| crystal | space group | system | functional | remark | defect formation enthalpy ΔHf [eV] |
|---|---|---|---|---|---|
| AuPdO2 | P6_3/mmc | neutral Pd_Au, 32-atom cell, from the pure elements | LAK | doubtful: it includes the strain energy of another functional's geometry | -0.49 |
| CaYPd6 | P-6m2 | neutral H interstitial, 24-atom cell, from the pure elements | PET-MAD-S 1.6 (machine-learned potential) | - | -0.28 |